Calculated properties

acetic acid adsorbed on bare NiSi(010), in the setting Pnma, whose b is the shortest axis (non-dissociative adsorption, θ = 0.89 nm⁻²) was studied in rev-vdW-DF2 (remark: the thin slab distorts; the surface is metastable, as it has a lower form; at best metastable, as a reacted form is lower in r2SCAN+rVV10), where its shortest O_ads–Si_surf bond distance equals 1.70 angstrom.